formula, symmetry, case, theory, remark, result
MoP (molybdenum monophosphide), No. 187, "(11-20) face, 11.3 Å thick film", PBEsol, -, mean density of states in a window of roughly ±0.2 eV centred on EF 0.745 states/eV per atom
NbO2 (niobium(IV) oxide), No. 194, "sheet, 1 monolayer", LDA, -, mean density of states in a window of roughly ±0.2 eV centred on EF 0.721 states/eV per atom
W2Mo, No. 65, "(010) face, 14.3 Å thick film", PBE, -, mean density of states in a window of roughly ±0.2 eV centred on EF 0.883 states/eV per atom
α-yttrium trialuminide, -, "(0001) face, 9.1 Å thick film", r2SCAN, -, mean density of states in a window of roughly ±0.2 eV centred on EF 0.625 states/eV per atom
W2Mo5, No. 166, "(0001) face, 12.7 Å thick film", PBE, -, mean density of states in a window of roughly ±0.2 eV centred on EF 0.785 states/eV per atom
α-Sr2VO4, I4/mmm, "(001) surface, 12.6 Å film", r2SCAN+rVV10, -, mean density of states in a window of roughly ±0.2 eV centred on EF 0.325 states/eV per atom; spin polarisation near the Fermi level 96.18 %; maximum local spin moment 0.781 μ_B
TiPtSi2, No. 31, "(100) face, 6.1 Å thick film", PBE, -, mean density of states in a window of roughly ±0.2 eV centred on EF 0.628 states/eV per atom
PbCdTe2, No. 166, -, LDA, -, mean density of states in a window of roughly ±0.2 eV centred on EF 0.152 states/eV per atom; mean magnitude of the group velocity on the Fermi surface 5.181 10⁵ m/s
Ta5NbN6, P-62m, "(10-10) surface, 13.5 Å film", PBEsol, -, mean density of states in a window of roughly ±0.2 eV centred on EF 0.382 states/eV per atom
1T-niobium disulphide, -, "sheet, 1 monolayer", PBE+D3(BJ), -, mean density of states in a window of roughly ±0.2 eV centred on EF 0.601 states/eV per atom
TiMo3CN, Imm2, -, PBE, -, mean density of states in a window of roughly ±0.2 eV centred on EF 0.506 states/eV per atom
Cu2As, No. 129, "(100) face, 7.5 Å thick film", PBE, -, mean density of states in a window of roughly ±0.2 eV centred on EF 0.507 states/eV per atom
C49-titanium disilicide, -, "(100) face, 5.3 Å thick film", RPBE, -, mean density of states in a window of roughly ±0.2 eV centred on EF 0.921 states/eV per atom
δ′-niobium mononitride, No. 194, "(10-10) face, 5.1 Å thick film", PBE, -, mean density of states in a window of roughly ±0.2 eV centred on EF 0.752 states/eV per atom
BaAgO2, Cmcm, "(001) surface, 6.6 Å film", PBE, -, mean density of states in a window of roughly ±0.2 eV centred on EF 0.430 states/eV per atom
rutile vanadium(IV) oxide, -, -, LDA, -, mean density of states in a window of roughly ±0.2 eV centred on EF 0.646 states/eV per atom; spin polarisation near the Fermi level 58.84 %; maximum local spin moment 0.862 μ_B
tetragonal tungsten silicide, No. 139, -, optB88-vdW, -, mean density of states in a window of roughly ±0.2 eV centred on EF 0.081 states/eV per atom
NbW3S5Se3, No. 8, "sheet, 2-layer stack", r2SCAN, -, mean density of states in a window of roughly ±0.2 eV centred on EF 0.352 states/eV per atom
Fe2GaN, No. 4, "(100) face, 12.2 Å thick film", PBEsol, -, mean density of states in a window of roughly ±0.2 eV centred on EF 0.738 states/eV per atom; spin polarisation near the Fermi level -43.55 %; maximum local spin moment 2.153 μ_B
NbAl3 (niobium trialuminide), -, "(100) film, around 8 angstroms thick, outermost aluminum swapped out for nickel", PBE, -, mean density of states in a window of roughly ±0.2 eV centred on EF 1.055 states/eV per atom
NbMo2S3Se3, No. 8, "sheet, 1 monolayer", PBE+D3(BJ), -, mean density of states in a window of roughly ±0.2 eV centred on EF 0.463 states/eV per atom
fcc titanium, -, "(001) face, 18.3 Å thick film", r2SCAN, -, mean density of states in a window of roughly ±0.2 eV centred on EF 1.799 states/eV per atom
ordered Hf0.5Ti0.5N, No. 123, "(110) face, 8.8 Å thick film", LDA, -, mean density of states in a window of roughly ±0.2 eV centred on EF 0.469 states/eV per atom
AlB2-type zirconium boride, -, "(11-20) face, 9.4 Å thick film", RPBE, "doubtful: the k-mesh, or the interpolation on it, may be too coarse", mean density of states in a window of roughly ±0.2 eV centred on EF 0.417 states/eV per atom